{"formula": "ZrHf3O8", "sg": "C222", "xc": "GGA-PBEsol", "density [g/cm³]": 7.447, "mean distance to the nearest neighbour [Å]": 2.061, "lattice constant a [Å]": 5.652, "lattice constant b [Å]": 10.54, "lattice constant c [Å]": 5.652, "mean distance from the Hf site to its 6 nearest neighbours [Å]": 2.083}